Computed values

When the dissociation of adsorbed CCN into adsorbed C2 and N on the Co/Si-terminated CoSi(100) surface is calculated with rev-vdW-DF2, the TS C···N distance (bond cleavage) is 2.00 Å, the ν_imag of the transition state (magnitude, slab frozen) is 381 cm⁻¹, the net Bader charge on the adsorbate in the activated complex is -2.90 e and the zero-point energy contribution to the forward activation barrier is -0.06 eV.